Simulation summary

[DFT (r2SCAN)] orthorhombic AlMg2Pd5 in No. 55: ε′(633 nm) = -13, imaginary part of the dielectric constant at a wavelength of 633 nm = 18
[DFT (r2SCAN)] orthorhombic Ca2CuZn in No. 38: ε′(633 nm) = -9.0, imaginary part of the dielectric constant at a wavelength of 633 nm = 8.0
[DFT (r2SCAN)] tetragonal H4N2Yb in No. 141: ε′(633 nm) = 2.6, imaginary part of the dielectric constant at a wavelength of 633 nm = 2.1
[DFT (r2SCAN)] monoclinic Al2La3Sn4 in No. 12: ε′(633 nm) = 0.02, imaginary part of the dielectric constant at a wavelength of 633 nm = 20